vdW-DF-cx gives Ti5NbRu6 (Immm) a DOS near EF (about ±0.4 eV) of 0.500 states/eV per atom.
vdW-DF3-opt2 predicts that TiWNi2Si2 (P21/m) has a DOS near EF (about ±0.4 eV) of 0.625 states/eV per atom.
r²SCAN gives Ti2CuAl3 (P63/mmc) a DOS near EF (about ±0.4 eV) of 0.533 states/eV per atom, a spin polarization P close to the Fermi level of -32.05 % and a largest local spin magnetic moment μ_spin of 0.728 μB.
vdW-DF-cx gives HfSe5Te5W4 (P3m1, no. 156) a DOS near EF (about ±0.4 eV) of 0.528 states/eV per atom.
HSE predicts that Sc5Ir6Al (Immm) has a DOS near EF (about ±0.4 eV) of 0.099 states/eV per atom.
LDA gives In3O6V (R3, no. 146) (non-spin-polarized) (remark: doubtful: the average over energy may be far from the value at the Fermi level itself, and can even change the other way) a DOS near EF (about ±0.4 eV) of 0.563 states/eV per atom.
MN15-L gives HfMoS6Zr (P-31m, no. 162) a DOS near EF (about ±0.4 eV) of 0.381 states/eV per atom.
GGA-PBEsol gives AgCu3Pt4Sb8 (P-3m1, no. 164) (at the lattice parameters of Pt4Cu3AgBi8) a DOS near EF (about ±0.4 eV) of 0.415 states/eV per atom.